First-principles data

LDA gives Li2CaSiO4 (P-3m1) a formation energy of -2.55 eV/atom.